First-principles data

polar Pca2_1 Hf0.5Zr0.5O2(001) slab between the (110) faces of two molybdenum electrodes shorted together, 8 cation planes thick, ordered alloy, at -2% biaxial strain, bcc Mo strained to fit the film, abrupt single-domain model, polarization counted from cubic fluorite, at the interface that the polarization points away from
functional: r2SCAN+rVV10
remark: not checked against measurements
areal density of contacts from the film's Zr to the electrode's Mo: 11.8 per nm²
shortest length of contacts from the film's Zr to the electrode's Mo: 2.94 Å
mean length of contacts from the film's Zr to the electrode's Mo: 3.32 Å